Calculated properties

Task: estimate the r2SCAN result for HfB2 in No. 191 (AlB2 prototype, [2-1-10] tensile loading, all other stresses zero) (remark: past the first instability in r2SCAN).
Answer: volume change at 12.5% tensile strain 8.8 %, volume change at 15% tensile strain 10.7 %, volume change at 17.5% tensile strain 12.6 %, volume change at 20% tensile strain 14.3 %, volume change at 22.5% tensile strain 16.3 % and volume change at 25% tensile strain 18.0 %

Q: What does r2SCAN give for an ordered alloy with In on 1 of 16 Ge sites in Ge in Fd-3m (neutral Ge15In cell of symmetry F-43m, in tension along [111], other stresses relaxed)?
A: The volume change at 15% tensile strain is 10.5 %, the volume change at 17.5% tensile strain is 12.3 % and the volume change at 20% tensile strain is 13.9 %.

Q: What does r2SCAN give for an ordered alloy with silver at a site fraction x = 1/16 on the molybdenum sublattice of Mo in No. 229 (Mo15Ag (Pm-3m), neutral cell, [100] uniaxial tension with lateral and shear stresses relaxed)?
A: The volume change at 12.5% tensile strain is 4.2 %, the volume change at 13.8% tensile strain is 4.2 % and the volume change at 15% tensile strain is 4.3 %.

Q: What does PBEsol give for Fe in Im-3m (in shear on (112) along [11-1], other stresses relaxed)?
A: The shear-induced dilatation at 21% shear strain is 2.5 %.

Q: What does r2SCAN give for CdS in No. 216 (under (111)[1-10] shear, all other stress components relaxed)?
A: The shear-induced dilatation at 38.5% shear strain is -8.0 %.

Task: estimate the r2SCAN result for an ordered alloy with sulfur at a site fraction x = 1/16 on the copper sublattice of Cu in No. 225 (charge-neutral Cu15S supercell (Im-3m) under uniaxial tensile stress along [110]).
Answer: volume change at 10% tensile strain 1.4 %

Q: What does r2SCAN give for an ordered alloy with selenium at a site fraction x = 1/16 on the tungsten sublattice of W in No. 229 (W15Se (Pm-3m), neutral cell, [100] uniaxial tension with lateral and shear stresses relaxed)?
A: The volume change at 15% tensile strain is 4.4 %, the volume change at 16.2% tensile strain is 4.5 % and the volume change at 17.5% tensile strain is 4.5 %.